First-principles data

MoRh5 (space group P-62m) by HSE06 -> formation energy -0.20 eV atom⁻¹
Ta2AgAl5 (space group P4/mmm) by HSE06 -> formation energy -0.12 eV atom⁻¹
MgGe2S2Se (space group I4/mmm) by PBEsol -> formation energy -0.60 eV atom⁻¹
ordered Ga0.75Al0.25As0.5Sb0.5 (space group Cmm2) by WC (remark: doubtful: it includes the strain energy of another functional's geometry) -> formation energy -0.22 eV atom⁻¹
BaMg6Al2 (space group P4/mmm) by OFR2 -> formation energy -0.10 eV atom⁻¹
Zr2AuP (space group Amm2) by AM05 -> formation energy -0.92 eV atom⁻¹
TiNbFe (space group Imma) by HSE06 -> formation energy 0.36 eV atom⁻¹
ordered Ta0.5Nb0.5Mn (space group P4/mmm) by PET-OMat-S (machine-learned potential) -> formation energy -0.21 eV atom⁻¹
ordered Zr0.5Ti0.5Se2 (space group P-1) by PBEsol -> formation energy -1.16 eV atom⁻¹
NiAuAg2 (space group R3m) by AM05 (remark: doubtful: it includes the strain energy of another functional's geometry) -> formation energy 0.15 eV atom⁻¹
InLaYAl (space group F-43m) by r2SCAN -> formation energy -0.51 eV atom⁻¹
ordered Sn0.5Ge0.25Si0.25 (space group I2_12_12_1) by LDA (remark: doubtful: it includes the strain energy of another functional's geometry) -> formation energy 0.09 eV atom⁻¹
AgRhS2 (space group R3m) by LDA (remark: doubtful: it includes the strain energy of another functional's geometry) -> formation energy -0.39 eV atom⁻¹
ordered VGe0.25Sn0.75 (space group Amm2) by rev-vdW-DF2 (remark: doubtful: it includes the strain energy of another functional's geometry) -> formation energy 0.39 eV atom⁻¹
TiNH (space group F-43m) by RPA@r2SCAN -> formation energy -0.80 eV atom⁻¹
WPtS2Se2 (space group C2/m) by LDA -> formation energy -0.39 eV atom⁻¹
AgInSeTe (space group R3m) by PET-OMat-S (machine-learned potential) -> formation energy -0.31 eV atom⁻¹
InGa4N2As3 (space group R3m) by SevenNet-0 (machine-learned potential) -> formation energy -0.02 eV atom⁻¹
Mg3Zn4O7 (space group R3m) by MACE-MPA-0 (machine-learned potential) -> formation energy -2.07 eV atom⁻¹
FeIr5 (space group Cmmm) by HSE06 -> formation energy -0.10 eV atom⁻¹
RuPt5Al6 (space group C2/m) by r2SCAN -> formation energy -0.99 eV atom⁻¹
Sc2O2BrI (space group P4mm) by MS1 (remark: doubtful: it includes the strain energy of another functional's geometry) -> formation energy -2.77 eV atom⁻¹
tetragonal Sr2MgMoO6 by HSE06 -> formation energy -2.67 eV atom⁻¹
PdB4 (space group R-3m) by optB88-vdW (remark: doubtful: it includes the strain energy of another functional's geometry) -> formation energy 0.14 eV atom⁻¹